Simulation summary

crystal & case & method & remark & result \\
\hline
rutile SnO₂ & Nb–Zn defect pair (Nb_Sn–Zn_Sn), charge -1, atom: O with 1 Nb at 1.87 Å, 1 Sn at 2.05 Å and 1 Zn at 2.32 Å, 1.9 Å from the defect & PBEsol ΔSCF on r2SCAN geometries & such values missed their lab check & core-level O 1s binding-energy shift (relative to the perfect crystal) -0.49 eV \\
a-InGaZnO₄ (low density, 4.75 g/cc) & O atom (bonded to 1 In and 2 Ga at 1.81 to 2.39 Å), defect-free, quenched sample 2 & LAK on r2SCAN geometries & such values missed their lab check; a learned potential made the glass & quadrupole coupling C_Q of ¹⁷O 5.09 MHz \\